Cu(CF3C(O)CC(CF3)O)(cod) adsorbed on Al-terminated θ-CuAl2(001), cod: 1,5-cyclooctadiene by rev-vdW-DF2 (remark: some starts fell apart, so it may be short-lived) -> nearest-neighbour Cu_ads–Al_surf distance 2.43 angstrom, nearest-neighbour C_ads–Al_surf distance 1.98 angstrom, nearest-neighbour O_ads–Al_surf distance 1.82 angstrom, nearest-neighbour C_ads–Cu_surf distance 2.16 angstrom, longest C-C bond length in the adsorbate 1.55 angstrom, maximum Cu–C bond distance in the adsorbate 2.27 angstrom